Calculated properties

Crystal	Symmetry	Functional	Volume [Å3/atom]
LaOSe	P-3m1	r²SCAN+rVV10	22.6